reaction MoF6* + Si* → MoF5* + SiF* on the Mo(110) surface
functional: optB88-vdW//rev-vdW-DF2
remark: the same calculation in rev-vdW-DF2 missed its lab check; an adsorbed state has a lower form, perhaps behind a barrier; only an estimate, as no saddle converged; further bonds break past the saddle
transition-state energy relative to the separately adsorbed reactants: 0.55 eV